{"compound": "SnGePAs", "space_group": "Cm", "method": "PBEsol", "average distance d_avg from Sn to the 5 nearest atoms [Å]": 2.726}